Crystal & Theory & Remark & Result \\
\hline
Au diffusion in the Σ9 symmetric tilt grain boundary of fcc Cu with (221) boundary plane and [1$\bar{1}$0] tilt axis & RPBE & the same calculation in r2SCAN missed its lab check & activation energy including any defect formation (along [11-4]) 0.91 eV \\
grain boundary diffusion of O along the Σ7 (321)[$\bar{1}$11] symmetric tilt boundary in fcc Rh & PBEsol & the same calculation in r2SCAN missed its lab check & activation energy including any defect formation (along [-111]) 0.64 eV; activation energy including any defect formation (along [1-45]) 1.00 eV; activation energy in the easiest direction minus the bulk's -0.84 eV; activation energy in the easiest direction minus the bulk's, plus the segregation energy -2.06 eV \\
N diffusion in bulk bcc Mo & r²SCAN & this method missed its lab check & activation energy including any defect formation 0.79 eV \\